Calculated properties

r²SCAN predicts that VTiBa$_2$O$_6$ (#107) has a maximum local magnetic moment of 0.69 μB, a volume magnetization μ$_{0M}$ of 0.00 T and an energy of the lowest non-ferromagnetic order relative to the ferromagnetic state of -25 meV per magnetic atom.